Calculated properties

a rearranged form of α-cristobalite SiO2(101) with NH2, after adsorbing 1.2 HF per nm², 1.63 nm² cell by r2SCAN+rVV10 (remark: from a provisional projection; the surface is metastable, as it has a lower form) -> mean F-Si ICOHP for added F bonded to 1 Si -8.85 eV, average covalent bond order ICOBI between F and Si for newly added F bonded to 1 Si 0.65